[rev-vdW-DF2] Nb(110) (clean surface), ordered monolayer of the amine C4H11N (R-NH2 → RNH2*, R = butyl), 3.72 molecules per square nanometre, with 2 in the computational cell (remark: this kind of calculation missed its lab check): film thickness from the topmost atom of the uncoated substrate to the topmost atom of the monolayer, ignoring hydrogen = 5.5 Å
[r2SCAN] zinc-blende ZnSe (F-43m), Li on Zn's site next to a vacancy of Se, charge +1, C3v symmetry, atom: the defect's Li, with 3 Se as neighbours (remark: the structure may be metastable in r2SCAN): largest wavenumber from the one-atom partial Hessian (rest of the lattice frozen) = 423 cm^-1, single-atom vibrational frequency along the axis of intermediate stiffness with all other atoms frozen = 422 cm^-1, lowest principal Einstein frequency of the atom with the rest of the lattice held fixed = 192 cm^-1
[rev-vdW-DF2] the reaction Rh(cod)(Cp)* → Rh(cod)* + (Cp)* on Rh(100), cod: 1,5-cyclooctadiene (remark: this method missed its lab check; the path may rise further; only an estimate, as no saddle converged): barrier height from the adsorbed reactant to the transition state = 0.70 eV, transition-state level on the energy profile, with the gas-phase reactant as zero = -1.28 eV
[DD-PBE0 on HSE06 geometries] HfO2 (Pca21), Ta on Hf's site next to Zr on Hf's site, charge -1, spin 1, about C1 symmetry, nucleus: Zr with 7 O at 2.06 to 2.32 Å, part of the defect, 3.34 Å from the atom with the most spin (remark: hardly checked against measurements for such a metal; the isotropic part is numerically unsure by about 3 MHz; the electron may be partly the host's own; the isotropic part lacks core polarization): ⁹¹Zr isotropic hyperfine coupling constant = 6.63 MHz